We ran LDA on Ru2Si (Fm-3m) (at 4 GPa) and found that its density of states within about 0.2 eV of the Fermi level is 1.038 states/eV per atom and its mean Fermi velocity is 5.213 10⁵ m/s.

We ran PBEsol on ScZrN$_2$ (P4/mmm) (-0.5% uniaxial deformation along [110]) and found that its density of states within about 0.2 eV of the Fermi level is 0.217 states/eV per atom, its mean Fermi velocity is 8.864 10⁵ m/s, its energy relative to the unstrained cell is 0.446 meV/atom and its uniaxial stress, positive in tension is -2.497 GPa.

When ordered YTe$_{0.5}$Se$_{0.5}$ (R3m) (-0.75% uniaxial deformation along [11$\bar{2}$0]) is calculated with HSE12s, the density of states within about 0.2 eV of the Fermi level is 0.119 states/eV per atom, the energy relative to the unstrained cell is 0.423 meV/atom and the uniaxial stress, positive in tension is -0.692 GPa.

We ran r²SCAN on ZnSiBi2 (I-42d) and found that its density of states within about 0.2 eV of the Fermi level is 0.024 states/eV per atom.

We ran OFR2 on NbW (Cmmm) (at p = 10 GPa) and found that its density of states within about 0.2 eV of the Fermi level is 0.577 states/eV per atom, its mean Fermi velocity is 7.986 10⁵ m/s, its Drude plasma energy (mean over directions) is 8.365 eV and its resistivity times mean free path, ρλ (mean over directions) is 6.560 10⁻¹⁶ Ω m².

When NbRu2Al (Fm-3m) (-1.6% uniaxial strain along [001]) is calculated with r2SCAN+SOC, the density of states within about 0.2 eV of the Fermi level is 0.046 states/eV per atom, the energy relative to the unstrained cell is 4.360 meV/atom and the uniaxial stress, positive in tension is -6.056 GPa.

We ran MS-PBEl on TiIrCoAl (F$\bar{4}$3m) and found that its density of states within about 0.2 eV of the Fermi level is 0.268 states/eV per atom, its mean Fermi velocity is 4.610 10⁵ m/s, its spin polarisation near the Fermi level is 99.97 % and its largest spin moment on one atom is 1.253 μB.

When InSc$_2$Zr (P4/mmm) is calculated with HSE12s+SOC, the density of states within about 0.2 eV of the Fermi level is 0.729 states/eV per atom and the mean Fermi velocity is 3.759 10⁵ m/s.

We ran MS2 on ScHf$_3$Nb$_2$ (P$\bar{6}$2m) (cell parameters taken from ScHf$_3$Zr$_2$) and found that its density of states within about 0.2 eV of the Fermi level is 1.300 states/eV per atom.

When VW$_2$ (I4/mmm) is calculated with TM, the density of states within about 0.2 eV of the Fermi level is 0.462 states/eV per atom and the mean Fermi velocity is 6.564 10⁵ m/s.

We ran vdW-DF3-opt1 on CaZnSi (P4/nmm) and found that its density of states within about 0.2 eV of the Fermi level is 0.181 states/eV per atom.

We ran LDA on HfCu$_2$Zn (Fm$\bar{3}$m) and found that its density of states within about 0.2 eV of the Fermi level is 0.309 states/eV per atom, its mean Fermi velocity is 6.217 10⁵ m/s, its shear modulus (Hill average) is 49.60 GPa, its Young's modulus (Hill average) is 135.0 GPa, its elastic constant C11 is 196.7 GPa and its elastic constant C12 is 145.0 GPa.

We ran LDA on NiAgBi$_4$ (P4/mmm) and found that its density of states within about 0.2 eV of the Fermi level is 0.366 states/eV per atom.

When BaCu$_2$InS$_4$ (I$\bar{4}$2m) is calculated with optB86b-vdW, the density of states within about 0.2 eV of the Fermi level is 0.420 states/eV per atom.

When Ca$_3$Al$_4$Zn$_2$ (P$\bar{6}$2m) is calculated with r2SCAN+rVV10 (remark: doubtful), the density of states within about 0.2 eV of the Fermi level is 0.425 states/eV per atom.

We ran PBEsol on Ta3WCN3 (Pm) and found that its density of states within about 0.2 eV of the Fermi level is 0.067 states/eV per atom, its shear modulus (Hill average) is 259.4 GPa, its Young's modulus (Hill average) is 630.7 GPa, its Poisson's ratio (Hill average) is 0.216, its longitudinal speed of sound in a polycrystal is 6.833 km/s and its transverse speed of sound in a polycrystal is 4.113 km/s.

When TaZrC$_2$ (Pmmn) (cell parameters taken from TaNbC$_2$) is calculated with GAM, the density of states within about 0.2 eV of the Fermi level is 0.264 states/eV per atom.

When ZnLi$_3$ (Pm$\bar{3}$m) is calculated with rMS-RPBEl, the density of states within about 0.2 eV of the Fermi level is 0.405 states/eV per atom and the mean Fermi velocity is 7.892 10⁵ m/s.

When Fe$_5$NiGa$_2$ (I4/mmm) (-3% (100) biaxial strain) is calculated with PBEsol+SOC, the density of states within about 0.2 eV of the Fermi level is 0.753 states/eV per atom, the largest spin moment on one atom is 2.332 μB and the largest orbital moment on one atom, in size is 0.062 μB.

When Mn$_2$AlGe (I4mm) (+1% uniaxial deformation along [110]) is calculated with PBEsol (remark: doubtful: the average over energy may be far from the value at the Fermi level itself, and can even change the other way), the density of states within about 0.2 eV of the Fermi level is 0.637 states/eV per atom.

When Zr2NbPd (P4/mmm) is calculated with r²SCAN, the density of states within about 0.2 eV of the Fermi level is 0.797 states/eV per atom, the mean Fermi velocity is 4.115 10⁵ m/s, the Drude plasma energy (mean over directions) is 5.031 eV, the Drude plasma energy (in the basal plane) is 5.447 eV, the Drude plasma energy (along c) is 4.072 eV and the resistivity times mean free path, ρλ (mean over directions) is 9.850 10⁻¹⁶ Ω m².

We ran HSE06 on Ba$_2$CuNiGe$_6$ (Amm2) (at p = 4 GPa) and found that its density of states within about 0.2 eV of the Fermi level is 0.264 states/eV per atom.

When LaIrGe (I41md) is calculated with vdW-DF-cx, the density of states within about 0.2 eV of the Fermi level is 0.508 states/eV per atom.

We ran revTPSS on Sr2BeP2 (Cmc21) and found that its density of states within about 0.2 eV of the Fermi level is 0.079 states/eV per atom.

When ordered Zr$_{0.5}$Ti$_{0.5}$NiCuIn (P$\bar{4}$m2) is calculated with LDA, the density of states within about 0.2 eV of the Fermi level is 0.496 states/eV per atom.

When Bi$_2$SnTe (I$\bar{4}$2d) is calculated with LDA, the density of states within about 0.2 eV of the Fermi level is 0.609 states/eV per atom.

When CuTiSn (P6$_3$mc) is calculated with HSE06, the density of states within about 0.2 eV of the Fermi level is 0.367 states/eV per atom.

When MoCu$_6$Al (P4/mmm) (cell parameters taken from MoNi$_6$Al) is calculated with PBEsol, the density of states within about 0.2 eV of the Fermi level is 0.654 states/eV per atom.

We ran LDA on LaPdP (I4$_1$md) and found that its density of states within about 0.2 eV of the Fermi level is 0.450 states/eV per atom.

When ordered SnSSe$_{0.5}$Te$_{0.5}$ (P3m1) is calculated with vdW-DF3-opt2, the density of states within about 0.2 eV of the Fermi level is 0.302 states/eV per atom.

We ran PBEsol on LaRhNiP2 (I-4m2) and found that its density of states within about 0.2 eV of the Fermi level is 0.765 states/eV per atom, its shear modulus (Hill average) is 66.97 GPa, its Young's modulus (Hill average) is 173.9 GPa, its elastic constant C11 is 243.8 GPa, its elastic constant C12 is 90.39 GPa and its elastic constant C13 is 106.4 GPa.

When ordered Hf$_{0.75}$Zr$_{0.25}$N (Pmm2) is calculated with r²SCAN, the density of states within about 0.2 eV of the Fermi level is 0.259 states/eV per atom.